{"formula": "W-doped Σ5 (310)[001] symmetric tilt grain boundary in fcc Rh", "case": "substituting for Rh, 4.38 solute atoms per nm²", "xc": "LAK + Landauer transport", "remark": "the same calculation in r2SCAN missed its lab check on pure metals' clean boundaries; may not be converged", "solute-induced increase in specific grain boundary resistance [fΩ m²]": 0.145, "specific resistance [fΩ m²]": 0.647, "mean probability of electron backscattering at the interface [%]": 60.6, "areal Landauer conductance [×10¹⁵ S/m²]": 0.9375}
{"formula": "bare Si(100), with buckled dimers (p(2×2))", "case": "C atom (in C2H6N; bonded to 3 H and N; 1.7 Å above the adsorbate-free surface's top heavy atom) of reacted Sn(NMe2)4 (split into C6H18N3Sn (on Si) and C2H6N (on Si)), coverage 0.85 per nm²", "xc": "HSE06 ΔSCF on r²SCAN+rVV10 geometries", "remark": "its lab check passed, but had no case like this; other products may be lower", "C 1s binding energy (referenced to the vacuum level of the adsorbate-free surface, calibrated to one measured line) [eV]": 290.57}
{"formula": "AlIr", "sg": "Pm-3m", "case": "Cl_i diffusion", "xc": "RPBE + harmonic transition-state theory on rescaled r²SCAN geometries and vibrations", "remark": "not checked against measurements; the real crystal is probably full of vacancies, unlike this ideal one; the small cell strains the interstitial, raising its energy; the small cell strains the saddle, raising its energy; most of the impurity would be trapped at vacancies, so a measured diffusivity would be lower", "log₁₀[D(100 °C)/(m² s⁻¹)]": -14.0, "log₁₀[D(400 °C)/(m² s⁻¹)]": -10.8, "log₁₀[D(800 °C)/(m² s⁻¹)]": -9.3, "activation energy for diffusion from the Arrhenius slope at 400 °C [eV]": 0.53, "base-10 logarithm of the Arrhenius prefactor for diffusion in m²/s at 400 °C": -6.8}
{"formula": "formation of GaF2(OOH)(H2O) and Ga(OH)3(H2O) from H2O2 and Ga(OH)2(OGaF2(H2O))(H2O) in aqueous solution", "case": "undissociated molecules at 1 mol/L in pure water, no explicit solvent", "xc": "LC-ωPBE-D3(BJ)/SMD//B3LYP-D4", "remark": "checked against only a few measurements", "ΔrG(25 °C) [kJ/mol]": 57.3}